First-principles data

tetragonal Ga<sub>2</sub>CS (I-42d, tetragonal) by r2SCAN meta-GGA => crystal density 4.83 g/cm3, signed distance to the hull of all other phases (positive above) 117 meV per atom, cohesive energy E<sub>c</sub> 4.33 eV atom⁻¹
La3BiO7 (Cmcm) by r2SCAN meta-GGA => crystal density 6.96 g/cm3, signed distance to the hull of all other phases (positive above) -62 meV per atom, cohesive energy E<sub>c</sub> 6.02 eV atom⁻¹
orthorhombic Na<sub>2</sub>Sn<sub>2</sub>Se<sub>5</sub> (Pbca, orthorhombic) by r2SCAN meta-GGA => crystal density 4.33 g/cm3, signed distance to the hull of all other phases (positive above) 16 meV per atom, cohesive energy E<sub>c</sub> 3.12 eV atom⁻¹
orthorhombic BaV<sub>2</sub>O<sub>6</sub> (C222, orthorhombic) by DFT-LDA => crystal density 4.17 g/cm3
triclinic CuNbO<sub>3</sub>F (P-1, triclinic) by r2SCAN+U => crystal density 4.95 g/cm3, signed distance to the hull of all other phases (positive above) 13 meV per atom
Lu2TiO5 (Cmcm) by r2SCAN meta-GGA => crystal density 7.15 g/cm3, signed distance to the hull of all other phases (positive above) 64 meV per atom, cohesive energy E<sub>c</sub> 7.08 eV atom⁻¹
Zr2PTe2 (R-3m) by optB86b-vdW => crystal density 6.32 g/cm3, signed distance to the hull of all other phases (positive above) -37 meV per atom, Fermi-level density of states 0.41 per eV per atom
Sc2SbS (Pnma) by r2SCAN+rVV10 => crystal density 4.63 g/cm3, signed distance to the hull of all other phases (positive above) -5 meV per atom, cohesive energy E<sub>c</sub> 5.23 eV atom⁻¹, Fermi-level density of states 0.35 per eV per atom
rhombohedral Bi<sub>4</sub>SeS<sub>2</sub> (R-3m, rhombohedral) by r2SCAN+D4 => crystal density 7.89 g/cm3, signed distance to the hull of all other phases (positive above) 42 meV per atom, Fermi-level density of states 0.11 per eV per atom
orthorhombic La<sub>2</sub>Au (Pnma, orthorhombic) by r2SCAN meta-GGA => crystal density 8.58 g/cm3, signed distance to the hull of all other phases (positive above) -13 meV per atom, cohesive energy E<sub>c</sub> 4.39 eV atom⁻¹, Fermi-level density of states 0.89 per eV per atom
K2NiF4-type Sr<sub>2</sub>TiO<sub>4</sub> by r2SCAN meta-GGA => crystal density 5.01 g/cm3, signed distance to the hull of all other phases (positive above) -11 meV per atom, cohesive energy E<sub>c</sub> 6.15 eV atom⁻¹; vs observed: density = 4.7 g/cm³
tetragonal AgInSiS<sub>4</sub> (I-4, tetragonal) by r2SCAN+rVV10 => crystal density 3.81 g/cm3, signed distance to the hull of all other phases (positive above) 8 meV per atom, cohesive energy E<sub>c</sub> 3.93 eV atom⁻¹
rhombohedral Fe<sub>4</sub>CoAl<sub>2</sub> (R-3m, rhombohedral) by r2SCAN meta-GGA => crystal density 6.67 g/cm3, signed distance to the hull of all other phases (positive above) 72 meV per atom, cohesive energy E<sub>c</sub> 4.56 eV atom⁻¹, Fermi-level density of states 0.71 per eV per atom
tetragonal Ca<sub>2</sub>Pt<sub>3</sub>Sb<sub>4</sub> (I4/mmm, tetragonal) by r2SCAN meta-GGA => crystal density 9.07 g/cm3, signed distance to the hull of all other phases (positive above) 128 meV per atom, cohesive energy E<sub>c</sub> 4.26 eV atom⁻¹, Fermi-level density of states 0.40 per eV per atom
monoclinic LaY<sub>3</sub>S<sub>6</sub> (P2<sub>1</sub>/m, monoclinic) by r2SCAN+rVV10 => crystal density 4.16 g/cm3, signed distance to the hull of all other phases (positive above) -9 meV per atom, cohesive energy E<sub>c</sub> 6.05 eV atom⁻¹
tetragonal YScSi (I4/mmm, tetragonal) by r2SCAN meta-GGA => crystal density 3.91 g/cm3, signed distance to the hull of all other phases (positive above) -26 meV per atom, cohesive energy E<sub>c</sub> 5.01 eV atom⁻¹, Fermi-level density of states 0.54 per eV per atom